Simulation summary

Q: What does r²SCAN+rVV10 give for the reaction O-H* + HfCp2Cl2 → O-Hf(C5H5)2Cl* + HCl (HfCp2Cl2 = dichlorobis(cyclopentadienyl)hafnium) at a full inhibitor layer of (dimethylamino)trimethylsilane (bound by SiMe3(NMe2) + H* → SiC3H9* + C2H7N; 2.8 per nm²) on amorphous SiO2 with 4.1 OH/nm² (1.45 nm² cell) (remark: one patch of a glass that a learned potential made; the slab has a lower form)?
A: The H–Cl distance between the reacting atoms in the transition state is 1.73 angstrom, the Hf–O distance between the reacting atoms in the transition state is 2.39 angstrom, the O–H distance between the reacting atoms in the transition state is 1.05 angstrom and the Hf–Cl distance between the reacting atoms in the transition state is 3.57 angstrom.

Q: What does r²SCAN ΔSCF give for an In atom (with a share of the trapped electrons; neighbours O at 2.07, 2.22, 2.32, 2.58 and 2.60 Å; nearest metal Ga at 2.69 Å; 1.82 Å from the defect) at an O vacancy (charge 0; the missing O was bonded to 2 In and 1 Ga; nearest metals Ga at 1.2 Å, In at 1.8 Å, In at 2.6 Å, Ga at 3.3 Å and Zn at 3.6 Å) in low-density amorphous InGaZnO4 (5.53 g/cm³) (remark: not checked against measurements; a learned potential made the glass)?
A: The core-electron binding energy shift ΔCEBE of In 3d from the In mean in the defect-free film is -0.47 eV.